DFT results

rearranged form of amorphous Al2O3 with OH, then modified (added HF: 0.9 per nm²), recoil ejection of AlF(OH) from the surface, kick along the outward normal to the group AlF(OH) as a whole, which has 2 Al-O bonds to the surface and whose Al lies 2.05 Å below the highest atom, 1.11 nm² cell at 0 K
functional: PBEsol on r2SCAN geometries
remark: not checked against measurements; a learned potential made the glass
unrelaxed binding energy of AlF(OH) (cost of removal as a neutral unit, all atoms fixed): 8.15 eV

restructured clean monoclinic HfO2(001) slab, recoil ejection of Hf from the surface, kick 50° from the outward normal at a random open azimuth to the Hf atom, which has 5 Hf-O bonds to the surface and lies 0.92 Å below the highest atom, 1.06 nm² cell at 0 K
functional: PBEsol on r2SCAN geometries
remark: not checked against measurements
energy cost of removing a neutral hafnium atom with all atomic positions fixed: 23.49 eV